Sr2MgSb2 (space group Cmc21), (100) surface, 7.1 Å film by DFT-HSE06 → calculated smallest direct gap 0.762 eV
SrLa2, (110) film, about 8 Å thick by DFT-HSE06 → work function 2.69 eV